Simulation summary

[r2SCAN meta-GGA] a-GaZnO (Ga:Zn = 1:1), O atom (bonded to 2 Ga and 2 Zn at 1.88 to 2.47 Å), defect-free, quenched sample 7 (remark: such values missed their lab check; a learned potential made the glass): quadrupole coupling C_Q of ¹⁷O = 3.56 MHz, field-gradient asymmetry η = 0.65
[HSE06 on r²SCAN geometries] a-In–Ga–Zn–O with cation ratio In:Ga:Zn = 2:1:3, O atom (bonded to 1 In, 1 Ga and 1 Zn; 3.10 Å from the defect) at an O vacancy holding one H (charge -1; as H on metal; the missing O was bonded to 1 In, 1 Ga and 1 Zn; nearest metals Zn at 1.7 Å, Ga at 1.7 Å, In at 2.3 Å, In at 2.8 Å and Zn at 3.2 Å) (remark: such values missed their lab check; a learned potential made the glass; it may ionize in a larger cell; metals trap two of the electrons, and in HSE06 such forms are almost never as stable as charge +1; the sign means little, as η is near 1): quadrupole coupling C_Q of ¹⁷O = 5.83 MHz
[HSE06 on r²SCAN geometries] a-In–Ga–Zn–O with cation ratio In:Ga:Zn = 1:2:1, O atom (bonded to 3 In and 1 Zn; 3.48 Å from the defect) at an O vacancy (charge +2; the missing O was bonded to 1 In and 2 Zn; nearest metals Zn at 2.0 Å, In at 2.0 Å, Zn at 2.1 Å, Ga at 3.5 Å and In at 3.7 Å) (remark: such values missed their lab check; a learned potential made the glass; includes a lasting rearrangement of the glass; the sign means little, as η is near 1): quadrupole coupling C_Q of ¹⁷O = -2.85 MHz
[LAK on r²SCAN geometries] a-GaZnO (Ga:Zn = 1:2), O atom (bonded to 2 Ga and 1 Zn; 2.85 Å from the defect) at an O vacancy with one H 4.0 Å away (charge -1; as H on metal; the missing O was bonded to 1 Ga and 2 Zn; the metals nearest to the vacant site are Zn at 1.4 Å, Zn at 1.7 Å, Ga at 2.1 Å, Ga at 3.1 Å and Zn at 3.2 Å) (remark: such values missed their lab check; a learned potential made the glass; metals trap two of the electrons, and in HSE06 such forms are almost never as stable as charge +1): quadrupole coupling C_Q of ¹⁷O = 4.21 MHz
[r2SCAN meta-GGA] a-In–Ga–Zn–O with cation ratio In:Ga:Zn = 1:4:1, O atom (bonded to 1 In, 2 Ga and 1 Zn; to 1 In and 2 Ga without the defect; 2.96 Å from the defect) at an O vacancy holding one H (charge +1; as H on metal; the missing O was bonded to 2 Ga and 1 Zn; nearest metals Zn at 1.6 Å, Ga at 1.7 Å, Ga at 3.1 Å, Ga at 3.1 Å and Ga at 3.3 Å) (remark: such values missed their lab check; a learned potential made the glass): quadrupole coupling C_Q of ¹⁷O = 4.65 MHz, field-gradient asymmetry η = 0.11
[r2SCAN meta-GGA] amorphous In-Zn oxide (In:Zn = 2:1), O atom (bonded to 3 In and 1 Zn at 2.04 to 2.23 Å), defect-free, quenched sample 7 (remark: such values missed their lab check; a learned potential made the glass): quadrupole coupling C_Q of ¹⁷O = 2.29 MHz, field-gradient asymmetry η = 0.54
[HSE06 on r²SCAN geometries] amorphous In-Ga-Zn oxide (In:Ga:Zn = 1:1:2), O atom (bonded to 1 Ga and 2 Zn; to 1 In, 1 Ga and 2 Zn without the defect; 2.75 Å from the defect) at an O vacancy (charge +2; the missing O was bonded to 1 In and 2 Zn; nearest metals Zn at 2.0 Å, Zn at 2.4 Å, In at 2.7 Å, Ga at 3.1 Å and Ga at 3.5 Å) (remark: such values missed their lab check; a learned potential made the glass): quadrupole coupling C_Q of ¹⁷O = 3.26 MHz
[HSE06 on r²SCAN geometries] amorphous In-Ga-Zn oxide (In:Ga:Zn = 1:1:4), O atom (bonded to 1 Ga and 3 Zn; 3.12 Å from the defect) at an O vacancy (charge 0; the missing O was bonded to 1 In and 3 Zn; nearest metals Zn at 1.5 Å, Zn at 1.6 Å, Zn at 1.6 Å, In at 2.4 Å and Zn at 3.6 Å) (remark: such values missed their lab check; a learned potential made the glass): quadrupole coupling C_Q of ¹⁷O = -2.43 MHz
[r2SCAN meta-GGA] a-In–Ga–Zn–O with cation ratio In:Ga:Zn = 3:1:2, O atom (bonded to 1 In and 2 Ga; 3.89 Å from the defect) at an O vacancy holding two H (charge 0; as two H on metals; the missing O was bonded to 4 In; nearest metals In at 2.1 Å, In at 2.2 Å, In at 2.5 Å, In at 2.5 Å and Ga at 3.6 Å) (remark: such values missed their lab check; a learned potential made the glass): quadrupole coupling C_Q of ¹⁷O = 4.97 MHz, field-gradient asymmetry η = 0.77
[r2SCAN meta-GGA] a-In–Ga–Zn–O with cation ratio In:Ga:Zn = 1:3:2, O atom (bonded to 2 Ga and 1 Zn; 2.49 Å from the defect) at an O vacancy with one H 3.9 Å away (charge -1; as H on metal; the missing O was bonded to 2 Ga and 1 Zn; the metals nearest to the vacant site are Zn at 1.2 Å, Ga at 1.8 Å, Ga at 2.2 Å, Zn at 3.1 Å and Zn at 3.6 Å) (remark: such values missed their lab check; a learned potential made the glass; metals trap two of the electrons, and in HSE06 such forms are almost never as stable as charge +1; includes a lasting rearrangement of the glass): quadrupole coupling C_Q of ¹⁷O = 5.94 MHz, field-gradient asymmetry η = 0.39
[LAK on r²SCAN geometries] a-In–Ga–Zn–O with cation ratio In:Ga:Zn = 1:3:6, O atom (bonded to 1 In and 2 Ga; 3.62 Å from the defect) at an O vacancy (charge +2; the missing O was bonded to 1 Ga and 3 Zn; nearest metals Zn at 2.0 Å, Zn at 2.5 Å, Zn at 2.8 Å, Zn at 2.8 Å and Ga at 3.0 Å) (remark: such values missed their lab check; a learned potential made the glass; includes a lasting rearrangement of the glass): quadrupole coupling C_Q of ¹⁷O = 4.84 MHz
[HSE06 on r²SCAN geometries] a-InGaO (In:Ga = 1:1), O atom (bonded to 3 In and 1 Ga at 1.89 to 2.37 Å), defect-free, quenched sample 8 (remark: such values missed their lab check; a learned potential made the glass): quadrupole coupling C_Q of ¹⁷O = -2.36 MHz
[HSE06 on r²SCAN geometries] a-In–Ga–Zn–O with cation ratio In:Ga:Zn = 3:1:1, O atom (bonded to 1 In, 1 Ga and 2 Zn; 2.54 Å from the defect) at interstitial H (charge +1; as a hydroxyl; nearest metals Ga at 2.4 Å, In at 2.6 Å, In at 2.7 Å, Zn at 2.8 Å and In at 3.0 Å) (remark: such values missed their lab check; a learned potential made the glass): quadrupole coupling C_Q of ¹⁷O = -1.80 MHz
[r2SCAN meta-GGA] a-In–Ga–Zn–O with cation ratio In:Ga:Zn = 5:1:3, O atom (bonded to 1 In, 1 Ga and 2 Zn at 1.90 to 2.22 Å), defect-free, quenched sample 6 (remark: such values missed their lab check; a learned potential made the glass): quadrupole coupling C_Q of ¹⁷O = 2.28 MHz, field-gradient asymmetry η = 0.45
[LAK on r²SCAN geometries] amorphous In-Ga-Zn oxide (In:Ga:Zn = 5:1:6), O atom (bonded to 1 In and 3 Zn; 3.56 Å from the defect) (the higher in coupling of 2 such) at interstitial H (charge -1; as a hydroxyl; nearest metals Zn at 2.3 Å, Zn at 2.6 Å, In at 2.7 Å, In at 2.9 Å and In at 2.9 Å) (remark: such values missed their lab check; a learned potential made the glass; it may ionize in a larger cell; metals trap two of the electrons, and in HSE06 such forms are almost never as stable as charge +1; includes a lasting rearrangement of the glass): quadrupole coupling C_Q of ¹⁷O = -1.43 MHz
[HSE06 on r²SCAN geometries] amorphous In-Zn oxide (In:Zn = 1:1), O atom (neighbours Zn at 1.92 Å (which has 4 O), Zn at 2.07 Å (4 O), In at 2.11 Å (5 O), In at 2.43 Å (5 O); 2.37 Å from the defect) at interstitial H (charge -1; as H on metal; nearest metals In at 1.8 Å, In at 1.9 Å, Zn at 2.9 Å, Zn at 3.0 Å and Zn at 3.2 Å) (remark: such values missed their lab check; a learned potential made the glass; usually not the lowest form at this charge): quadrupole coupling C_Q of ¹⁷O = 5.16 MHz, field-gradient asymmetry η = 0.70